DFT results

Hf2S (space group P63/mmc, #194), Y replacing Hf (YHf), 1 in 16 by r2SCAN => density of states within about 0.4 eV of the Fermi energy 0.356 states/eV per atom
Ti2Ag (space group I4/mmm), Li substituting for Ag, 1 in 9 by HSEsol => density of states within about 0.4 eV of the Fermi energy 0.449 states/eV per atom